Simulation summary

Formula & Space group & System & Functional & Remark & Cleavage energy [J/m2] \\
\hline
ordered Bi$_{2}$S$_{0.5}$Se$_{1.5}$Te & C2/m & two-dimensional (2D) nanosheet, 2 layers & PBE+D4 & - & 0.38 \\
VSe$_{2}$ & P$\bar{3}$m1 & two-dimensional (2D) nanosheet, 2 layers & PBE+D3(BJ) & not the ground state & 0.62 \\
AgBiAsCl & R3m & two-dimensional (2D) nanosheet, 4 layers & LDA & - & 0.78 \\
Sb2S3 & Pnma & sheet, 3 layers & PBE+D3(BJ) & - & 0.58 \\